{"formula": "CsRbCdZn2O4", "sg": "Cm", "xc": "r2SCAN", "remark": "doubtful: the cell and its end members may not have kept one structure", "excess enthalpy over a mechanical mixture of C2/m Rb2CdZn2O4 and C2/m Cs2CdZn2O4 [meV atom⁻¹]": 4.417}